First-principles data

r2SCAN gives an O atom (bonded to 2 In and 1 Ga; 2.71 Å from the defect) at an O vacancy holding two H (charge +2; as one H on metal and a hydroxyl; the missing O was bonded to 3 In; nearest metals In at 1.9 Å, In at 2.1 Å, In at 2.3 Å, In at 3.1 Å and Ga at 3.3 Å) in amorphous oxide with a metal composition of In:Ga:Zn = 2:1:1 (remark: not checked against measurements; a learned potential made the glass; without the cell's charged background, about 0.2 eV higher per unit of positive charge; with the core hole its sign may differ) an O 1s binding energy shift in the initial-state approximation, relative to the O mean in the pristine film of -0.33 eV and an O 1s BE shift (initial state only, same atom, defective minus pristine) of 0.09 eV.
r2SCAN gives an O atom (bonded to 1 In, 2 Ga and 1 Zn; 2.57 Å from the defect) at an O vacancy (charge +2; the missing O was bonded to 1 In, 1 Ga and 2 Zn; nearest metals In at 2.3 Å, Zn at 2.4 Å, Zn at 2.5 Å, Ga at 2.8 Å and Zn at 3.4 Å) in amorphous InGaZnO4 of low density (5.24 g/cm³) (remark: not checked against measurements; a learned potential made the glass; without the cell's charged background, about 0.2 eV higher per unit of positive charge; with the core hole its sign may differ) an O 1s binding energy shift in the initial-state approximation, relative to the O mean in the pristine film of 1.29 eV and an O 1s BE shift (initial state only, same atom, defective minus pristine) of 0.28 eV.
r2SCAN predicts that an O atom (bonded to 2 In and 2 Zn; 3.17 Å from the defect) at an O vacancy (charge +2; the missing O was bonded to 2 In and 2 Zn; nearest metals In at 2.4 Å, Zn at 2.7 Å, In at 2.8 Å, Zn at 3.2 Å and In at 3.6 Å) in amorphous In-Ga-Zn oxide (In:Ga:Zn = 2:1:2) (remark: not checked against measurements; a learned potential made the glass; includes a lasting rearrangement of the glass; without the cell's charged background, about 0.2 eV higher per unit of positive charge; with the core hole its sign may differ) has an O 1s binding energy shift in the initial-state approximation, relative to the O mean in the pristine film of 0.33 eV and an O 1s BE shift (initial state only, same atom, defective minus pristine) of 0.27 eV.
r2SCAN gives an O atom (bonded to 1 In, 1 Ga and 1 Zn; 3.04 Å from the defect) at interstitial H (charge +1; as a hydroxyl; nearest metals In at 2.5 Å, In at 2.6 Å, In at 2.7 Å, In at 2.7 Å and In at 3.0 Å) in amorphous oxide with a metal composition of In:Ga:Zn = 5:1:3 (remark: not checked against measurements; a learned potential made the glass; without the cell's charged background, about 0.2 eV higher per unit of positive charge; with the core hole its sign may differ) an O 1s binding energy shift in the initial-state approximation, relative to the O mean in the pristine film of 0.41 eV and an O 1s BE shift (initial state only, same atom, defective minus pristine) of 0.07 eV.
r2SCAN predicts that an O atom (bonded to 3 Ga; 2.80 Å from the defect) at an O vacancy holding one H (charge -1; as H on metal; the missing O was bonded to 3 Ga; nearest metals Ga at 1.7 Å, Ga at 1.9 Å, Ga at 2.3 Å, Ga at 3.4 Å and Ga at 3.6 Å) in amorphous Ga2O3 (remark: not checked against measurements; a learned potential made the glass; metals trap two of the electrons, and in HSE06 such forms are almost never as stable as charge +1; without the cell's charged background, about 0.2 eV higher per unit of positive charge; with the core hole its sign may differ) has an O 1s binding energy shift in the initial-state approximation, relative to the O mean in the pristine film of 0.21 eV and an O 1s BE shift (initial state only, same atom, defective minus pristine) of 0.03 eV.
r2SCAN predicts that an O atom (bonded to 1 Ga and 2 Zn; 3.43 Å from the defect) at an O vacancy holding two H (charge +2; as one H on metal and a hydroxyl; the missing O was bonded to 1 Ga and 3 Zn; nearest metals Ga at 1.9 Å, Zn at 1.9 Å, Zn at 2.1 Å, Zn at 2.8 Å and Zn at 3.3 Å) in amorphous Ga-Zn oxide (Ga:Zn = 1:2) (remark: not checked against measurements; a learned potential made the glass; without the cell's charged background, about 0.2 eV higher per unit of positive charge; with the core hole its sign may differ) has an O 1s binding energy shift in the initial-state approximation, relative to the O mean in the pristine film of -0.15 eV and an O 1s BE shift (initial state only, same atom, defective minus pristine) of 0.35 eV.
r2SCAN gives an O atom (of a hydroxyl; neighbours Zn at 1.95 Å (which has 4 O), In at 2.21 Å (6 O), In at 2.21 Å (5 O); H at 1.060 Å; 1.06 Å from the defect) at interstitial H (charge -1; as a hydroxyl; nearest metals Zn at 2.2 Å, In at 2.4 Å, Zn at 2.5 Å, In at 2.6 Å and Zn at 2.6 Å) in amorphous In-Zn-O with In:Zn = 1:3 (remark: not checked against measurements; a learned potential made the glass; it may ionize in a larger cell; metals trap two of the electrons, and in HSE06 such forms are almost never as stable as charge +1; includes a lasting rearrangement of the glass; without the cell's charged background, about 0.2 eV higher per unit of positive charge; with the core hole its sign may differ) an O 1s binding energy shift in the initial-state approximation, relative to the O mean in the pristine film of 0.24 eV and an O 1s BE shift (initial state only, same atom, defective minus pristine) of -0.12 eV.
r2SCAN predicts that an O atom (bonded to 2 In and 2 Zn; 3.10 Å from the defect) at interstitial H (charge -1; as H on metal; nearest metals In at 1.7 Å, In at 2.1 Å, Zn at 2.9 Å, Ga at 3.0 Å and In at 3.1 Å) in amorphous oxide with a metal composition of In:Ga:Zn = 4:2:3 (remark: not checked against measurements; a learned potential made the glass; usually not the lowest form at this charge; without the cell's charged background, about 0.2 eV higher per unit of positive charge; with the core hole its sign may differ) has an O 1s binding energy shift in the initial-state approximation, relative to the O mean in the pristine film of -0.14 eV and an O 1s BE shift (initial state only, same atom, defective minus pristine) of 0.13 eV.